DFT results

bare amorphous HfO2, reaction Ru(EtCp)2 → Ru(EtCp)* + EtCp* (Ru(EtCp)2 = bis(ethylcyclopentadienyl)ruthenium), 1.19 nm² cell by HSE06-D3(BJ)//r²SCAN+rVV10 (remark: r2SCAN+rVV10 missed its lab check on barriers; a lower path may exist; one patch of a glass that a learned potential made) => E_TS relative to the separated reactants 0.84 eV
clean (100) surface of TiN, reaction [C6H6N]* + InMe3 → Me* + [C6H6N]InMe2 (InMe3 = trimethylindium) at a full inhibitor layer of aniline (bound by aniline → C6H6N* + ½ H2; 4.5 per nm²), supercell area 1.78 nm², p_gas = 10 Pa by transition-state theory on optB88-vdW//r²SCAN+rVV10 (remark: not checked against measurements; no saddle was found; the products lie above the transition state; with estimated vibrations) => log10(r_net / s⁻¹) per site at 150 °C, competing reactions neglected -18.1, log10(r_net / s⁻¹) per site at 250 °C, competing reactions neglected -13.7, log10(r_net / s⁻¹) per site at 350 °C, competing reactions neglected -10.7
amorphous SiO2 with 4.1 OH per nm², HfCl4 adsorbed on a full inhibitor layer of phenylphosphonic acid (bound by PhPO3H2 + OH* → PC6H6O3* + H2O; 3.4 per nm²), less one molecule per cell,, 1.45 nm² cell by optB88-vdW//r²SCAN+rVV10 (remark: not checked against measurements; one patch of a glass that a learned potential made; the slab has a lower form) => molecular adsorption energy (negative if bound) -1.96 eV
clean W(110) surface, reaction HfCl4 → HfCl3* + Cl* at a full inhibitor layer of butanethiol (bound by BuSH → C4H9S* + ½ H2; 6.1 per nm²), less one molecule per cell,, slab cell with a surface area of 1.48 nm² by rev-vdW-DF2//r²SCAN+rVV10 (remark: not checked against measurements; the inhibitors move aside, over an unknown barrier; the reference layer relaxed to a lower form) => reaction energy to the adsorbed products, relative to the separated reactants -0.63 eV
clean Ru(0001) surface, bis(1-dimethylamino-2-propoxo)nickel adsorbed, slab cell with a surface area of 1.57 nm² by transition-state theory on r²SCAN+rVV10 (remark: the adsorbed molecule has a nearly broken bond) => Arrhenius activation energy E_a,des for desorption of the intact molecule, T = 250 °C 3.47 eV, log10 A (s⁻¹), molecular desorption, 250 °C 18.4, log10 of the first-order rate constant for molecular desorption in s⁻¹ at 150 °C -22.9, log10 of the first-order rate constant for molecular desorption in s⁻¹ at 250 °C -15.0, log10 of the first-order rate constant for molecular desorption in s⁻¹ at 350 °C -9.7, log10 of the first-order rate constant for molecular desorption in s⁻¹ at 450 °C -5.8
bare Cu(111), reaction Rh(acac)3 → C15H20O6Rh* + H* (by C-H scission; Rh(acac)3 = tris(acetylacetonato)rhodium), 1.48 nm² cell, gas at 10 Pa by transition-state theory on r²SCAN+rVV10 (remark: this method missed its lab check on sticking probabilities; a lower, reacted state exists; assumes that the H is carried off) => log10(r_net / s⁻¹) per site at 150 °C, competing reactions neglected 2.4, log10(r_net / s⁻¹) per site at 250 °C, competing reactions neglected 1.3, log10(r_net / s⁻¹) per site at 350 °C, competing reactions neglected 0.6, log10(r_net / s⁻¹) per site at 450 °C, competing reactions neglected 0.1